First-principles data

According to AM05, orthorhombic MnGaNO (Pca2₁) (remark: not the ground state; doubtful) has a refractive index at 589 nm of 2.470. According to SG4, hexagonal NdRh₆Ge₄ (P-6m2) (at 16 gigapascals) (remark: doubtful) has a refractive index at 589 nm of 3.508 and an extinction coefficient at 589 nm of 3.094. At the hybrid DFT (HSE06) level, orthorhombic ZnGaNO (Pca2₁) shows a refractive index at 589 nm of 2.149, a refractive index at 193 nm of 2.331 and an extinction coefficient at 193 nm of 0.437. At the SCAN level, tetragonal BaRhRuSn₂ (P4/nmm) (remark: doubtful) shows a refractive index at 589 nm of 2.202. At the DFT (r2SCAN) level, monoclinic Sc₂MnC₂ (C2/m) shows a refractive index at 589 nm of 2.812, a refractive index at 193 nm of 1.480 and an extinction coefficient at 193 nm of 1.784. According to DFT (r2SCAN), cubic MnFe₃N₄ (P-43m) (remark: doubtful: two programs disagree under PBEsol) has a refractive index at 589 nm of 3.044, an extinction coefficient at 589 nm of 4.131 and an extinction coefficient at 193 nm of 1.662. According to DFT (PBEsol), cubic Sr₂FeZnO₆ (Fm-3m) (remark: doubtful: two programs disagree under PBEsol) has a refractive index at 589 nm of 2.873. According to DFT (PBEsol), tetragonal ditantalum boride (I4/mcm) (remark: doubtful: two programs disagree under PBEsol) has a refractive index at 589 nm of 3.631, an extinction coefficient at 589 nm of 2.614 and an extinction coefficient at 193 nm of 1.885. According to DFT (PBEsol), CuGeNS (R3m) (remark: doubtful: two programs disagree under PBEsol) has a refractive index at 589 nm of 3.139 and an extinction coefficient at 193 nm of 1.403. According to rev-vdW-DF2, orthorhombic TiNbAl₆ (Cmme) (at 8 gigapascals) (remark: doubtful) has a refractive index at 589 nm of 4.436. At the DFT (PBEsol) level, tetragonal W₄Fe₅Ge (P4/mmm) (remark: doubtful: two programs disagree under PBEsol) shows a refractive index at 589 nm of 3.815, an extinction coefficient at 589 nm of 3.720 and an extinction coefficient at 193 nm of 2.852. According to DFT (PBEsol), orthorhombic YAsTe (Pnma) ([001], [100] shear strain component = +4.5%) (remark: doubtful) has a refractive index at 589 nm of 2.966 and an extinction coefficient at 589 nm of 1.756.